DFT results

W (110), bare, reaction Mo(C6H6)2 → C12H11Mo* + H* (by C-H scission) at a full inhibitor layer of butanethiol (bound by BuSH → C4H9* + S* + ½ H2; 2.7 per nm²), less one molecule per cell,, 1.48 nm² cell, gas at 10 Pa
functional: transition-state theory on rev-vdW-DF2//r²SCAN+rVV10
remark: not checked against measurements; a higher saddle may lie on the way; a spectator ligand has slipped on or left its metal; an unconfirmed saddle; the inhibitors move aside, over an unknown barrier; with estimated vibrations
Arrhenius activation energy of the reaction from the adsorbed state at 250 °C: 0.56 eV
log10(k/s⁻¹) from the adsorbed state at 250 °C: 7.7

non-crystalline SiO₂ with 4.1 surface OH groups per square nanometer, reaction O-H* + SiH3(NSi2H6) → O-SiH3* + disilazane, 1.45 nm² cell, gas at 10 Pa
functional: transition-state theory on rev-vdW-DF2//r²SCAN+rVV10
remark: this method missed its lab check on sticking probabilities; one patch of a glass that a learned potential made; the slab has a lower form
Arrhenius activation energy of the reaction from the adsorbed state at 250 °C: 0.42 eV
log10(k/s⁻¹) from the adsorbed state at 250 °C: 7.0
log10(k_rev/s⁻¹) at 250 °C: 3.3
log10 γ (γ = reaction probability per collision) at 250 °C: -5.1

bare Pt(111), reaction Ru(dmbd)(CO)3 → C9H9O3Ru* + H* (by C-H scission; Ru(dmbd)(CO)3 = tricarbonyl(2,3-dimethylbutadiene)ruthenium), 1.07 nm² cell, gas at 10 Pa
functional: transition-state theory on rev-vdW-DF2//r²SCAN+rVV10
remark: this method missed its lab check on sticking probabilities; its electronic state is in doubt; the adsorbed molecule has a nearly broken bond; with estimated vibrations
Arrhenius activation energy of the reaction from the adsorbed state at 250 °C: 0.51 eV
log10(k/s⁻¹) from the adsorbed state at 250 °C: 8.0

dimerized Si(100)-(2×1) surface saturated with one Cl atom per dimer atom, reaction Cl* + SiH3Me → H* + SiH2MeCl (SiH3Me = methylsilane), 1.18 nm² cell, gas at 10 Pa
functional: transition-state theory on optB88-vdW//r²SCAN+rVV10
remark: r2SCAN+rVV10 missed its lab check on sticking probabilities
Arrhenius activation energy of the reaction from the adsorbed state at 250 °C: 1.42 eV
log10(k/s⁻¹) from the adsorbed state at 250 °C: -2.8
log10(k_rev/s⁻¹) at 250 °C: -0.1
log10 γ (γ = reaction probability per collision) at 250 °C: -15.8

amorphous HfO2 with 6.7 OH per nm², reaction O-H* + HfCp(NMe2)3 → O-Hf(C5H5)(NMe2)2* + HNMe2 (HfCp(NMe2)3 = (cyclopentadienyl)tris(dimethylamido)hafnium) at a full inhibitor layer of ethanol (bound by EtOH + OH* → C2H5O* + H2O; 5.9 per nm²), 1.19 nm² cell, gas at 10 Pa
functional: transition-state theory on HSE06-D3(BJ)//r²SCAN+rVV10
remark: not checked against measurements; a surface atom is drawn up, over an unknown barrier; an unconfirmed saddle; one patch of a glass that a learned potential made; with estimated vibrations
Arrhenius activation energy of the reaction from the adsorbed state at 250 °C: 2.47 eV
log10(k/s⁻¹) from the adsorbed state at 250 °C: -15.7
log10(k_rev/s⁻¹) at 250 °C: 9.7
log10 γ (γ = reaction probability per collision) at 250 °C: -27.7

amorphous Al2O3 with 7.2 OH per nm², reaction O-H* + Zr(NMe2)4 → O-Zr(NMe2)3* + HNMe2 (Zr(NMe2)4 = tetrakis(dimethylamido)zirconium), 1.11 nm² cell, gas at 10 Pa
functional: transition-state theory on ωB97M-V//r²SCAN+rVV10
remark: r2SCAN+rVV10 missed its lab check on sticking probabilities; crowded by its periodic images; includes a surface proton's move; one patch of a glass that a learned potential made; the slab has a lower form
Arrhenius activation energy of the reaction from the adsorbed state at 250 °C: 0.24 eV
log10(k/s⁻¹) from the adsorbed state at 250 °C: 9.4

non-crystalline Ta₂O₅ with 4.7 surface OH groups per square nanometer, reaction O-H* + Ru(EtCp)2 → O-Ru(EtCp)* + EtCpH (Ru(EtCp)2 = bis(ethylcyclopentadienyl)ruthenium) at a full inhibitor layer of butanethiol (bound by BuSH + OH* → C4H9S* + H2O; 3.1 per nm²), 1.27 nm² cell, gas at 10 Pa
functional: transition-state theory on ωB97M-V//r²SCAN+rVV10
remark: not checked against measurements; from a constrained structure, not a true saddle; one patch of a glass that a learned potential made; the slab has a lower form; with estimated vibrations
Arrhenius activation energy of the reaction from the adsorbed state at 250 °C: 1.65 eV
log10(k/s⁻¹) from the adsorbed state at 250 °C: -3.8
log10 γ (γ = reaction probability per collision) at 250 °C: -13.9

bare NiSi(010), in the setting Pnma, whose b is the shortest axis, reaction Ru(tmm)(CO)3 → Ru(tmm)(CO)2* + CO* (Ru(tmm)(CO)3 = tricarbonyl(trimethylenemethane)ruthenium) at a full inhibitor layer of aniline (bound by aniline → C6H6N* + H*; 2.7 per nm²), less one molecule per cell,, 1.13 nm² cell, gas at 10 Pa
functional: transition-state theory on rev-vdW-DF2//r²SCAN+rVV10
remark: not checked against measurements; from a constrained structure, not a true saddle; other bonds change too; the slab has a lower form; the top may be a constrained point on the way into the layer; with estimated vibrations
Arrhenius activation energy of the reaction from the adsorbed state at 250 °C: 0.92 eV
log10(k/s⁻¹) from the adsorbed state at 250 °C: 2.4
log10(k_rev/s⁻¹) at 250 °C: 0.4
log10 of the one-way (forward) rate per site in s⁻¹ at 250 °C, with no reverse reaction: -4.5

Si₀.₅Ge₀.₅(100)(2×1) at 1 ML H coverage (one H on each dimer atom), reaction BuSH → SBu* + H* (by S-H scission, opening one of the surface's Si-Ge bonds; BuSH = butanethiol), 1.22 nm² cell, gas at 10 Pa
functional: transition-state theory on rev-vdW-DF2//r²SCAN+rVV10
remark: this method missed its lab check on sticking probabilities; a higher saddle may lie on the way; one random arrangement of the alloy; the saddle covers only part of the step
Arrhenius activation energy of the reaction from the adsorbed state at 250 °C: 1.02 eV
log10(k/s⁻¹) from the adsorbed state at 250 °C: 1.7
log10(k_rev/s⁻¹) at 250 °C: -0.3
log10 of the one-way (forward) rate per site in s⁻¹ at 250 °C, with no reverse reaction: -7.9

Mo (110), bare, reaction Hf(NMe2)4 → C8H23HfN4* + H* (by C-H scission; Hf(NMe2)4 = tetrakis(dimethylamido)hafnium), 1.12 nm² cell, gas at 10 Pa
functional: transition-state theory on optB88-vdW//r²SCAN+rVV10
remark: r2SCAN+rVV10 missed its lab check on sticking probabilities
Arrhenius activation energy of the reaction from the adsorbed state at 250 °C: 0.36 eV
log10(k/s⁻¹) from the adsorbed state at 250 °C: 9.7
log10(k_rev/s⁻¹) at 250 °C: 2.8
log10 γ (γ = reaction probability per collision) at 250 °C: 0.0

clean TiN(100) surface, reaction [C4H9O3P]H* + Ru(EtCp)2 → [C4H9O3P]Ru(EtCp)* + EtCpH (Ru(EtCp)2 = bis(ethylcyclopentadienyl)ruthenium) at a full inhibitor layer of butylphosphonic acid (bound by BuPO3H2 → PC4H10O3* + ½ H2; 5.6 per nm²), 1.78 nm² cell, gas at 10 Pa
functional: transition-state theory on r²SCAN+rVV10
remark: not checked against measurements; from a constrained structure, not a true saddle; its electronic state is in doubt; with estimated vibrations
Arrhenius activation energy of the reaction from the adsorbed state at 250 °C: 9.11 eV
log10(A / s⁻¹) for the reaction from the adsorbed state at 250 °C: 13.5
log10(k/s⁻¹) from the adsorbed state at 250 °C: -74.2

Cu2O(100) with 5.6 bridging OH per nm² (a model of copper's native oxide), reaction O-H* + Hf(NMe2)4 → O-Hf(NMe2)3* + HNMe2 (Hf(NMe2)4 = tetrakis(dimethylamido)hafnium) at a full inhibitor layer of bis(dimethylamino)dimethylsilane (bound by SiMe2(NMe2)2 + H* → SiC4H12N* + C2H7N; 1.4 per nm²), less one molecule per cell,, 1.43 nm² cell, gas at 10 Pa
functional: transition-state theory on optB88-vdW//r²SCAN+rVV10
remark: not checked against measurements; an unconfirmed saddle; with estimated vibrations
Arrhenius activation energy of the reaction from the adsorbed state at 250 °C: 0.16 eV
log10(k/s⁻¹) from the adsorbed state at 250 °C: 11.6
log10(k_rev/s⁻¹) at 250 °C: 4.6
log10 γ (γ = reaction probability per collision) at 250 °C: 0.0

bare Cu(111), reaction RuO4 → RuO3* + O* at a full inhibitor layer of ethanol (bound by EtOH → C2H5O* + ½ H2; 4.7 per nm²), less one molecule per cell,, 1.48 nm² cell, gas at 10 Pa
functional: transition-state theory on rev-vdW-DF2//r²SCAN+rVV10
remark: not checked against measurements; an unconfirmed saddle; its electronic state is in doubt; the inhibitors move aside, over an unknown barrier; with estimated vibrations
Arrhenius activation energy of the reaction from the adsorbed state at 250 °C: 0.57 eV
log10(k/s⁻¹) from the adsorbed state at 250 °C: 7.7
log10(k_rev/s⁻¹) at 250 °C: 9.7
log10 of the one-way (forward) rate per site in s⁻¹ at 250 °C, with no reverse reaction: 4.3

Ru (0001), bare, reaction C2H3O2* + H2O → AcOH + OH* at a full inhibitor layer of acetic acid (bound by AcOH → C2H3O2* + ½ H2; 7.6 per nm²), 1.57 nm² cell, gas at 10 Pa
functional: transition-state theory on rev-vdW-DF2//r²SCAN+rVV10
remark: r2SCAN+rVV10 missed its lab check on layers' densities and losses; includes a rearrangement of the surface
Arrhenius activation energy of the reaction from the adsorbed state at 250 °C: 1.14 eV
log10(k/s⁻¹) from the adsorbed state at 250 °C: 2.7

amorphous Si₃N₄ film surface with NH₂ and NH site densities of 4.3 and 4.3 nm⁻², respectively, reaction N-H* + Ru(tmm)(CO)3 → N-Ru(CO)3(tmm·H)* (Ru(tmm)(CO)3 = tricarbonyl(trimethylenemethane)ruthenium) at a full inhibitor layer of benzoic acid (bound by PhCOOH + NH2* → C7H5O2* + NH3; 4.3 per nm²), 1.16 nm² cell, gas at 10 Pa
functional: transition-state theory on optB88-vdW//r²SCAN+rVV10
remark: not checked against measurements; from a constrained structure, not a true saddle; its edge-sharing tetrahedra may be unusually reactive; one patch of a glass that a learned potential made; the slab has a lower form; with estimated vibrations
Arrhenius activation energy of the reaction from the adsorbed state at 250 °C: 4.97 eV
log10(k/s⁻¹) from the adsorbed state at 250 °C: -34.7
log10 γ (γ = reaction probability per collision) at 250 °C: -46.9

bare TiSi₂ (C54) (001), reaction Ru(EtCp)(NC4H4) → C11H12NRu* + H* (by C-H scission; Ru(EtCp)(NC4H4) = (ethylcyclopentadienyl)(pyrrolyl)ruthenium), 1.57 nm² cell, gas at 10 Pa
functional: transition-state theory on r²SCAN+rVV10
remark: this method missed its lab check on sticking probabilities; the adsorbed molecule has a nearly broken bond; the slab has a lower form
Arrhenius activation energy of the reaction from the adsorbed state at 250 °C: 0.86 eV
log10(A / s⁻¹) for the reaction from the adsorbed state at 250 °C: 12.7
log10(k/s⁻¹) from the adsorbed state at 250 °C: 4.5